CHCCHO adsorbed on Co(0001)
functional: rev-vdW-DF2
d$_{min}$(C–Co), adsorbate C to surface Co: 1.93 Å
d$_{min}$(O–Co), adsorbate O to surface Co: 2.01 Å
intramolecular C–H bond length of the adsorbed species: 1.10 Å
maximum C-C bond length within the adsorbate: 1.43 Å
intramolecular C–O bond length of the adsorbed species: 1.36 Å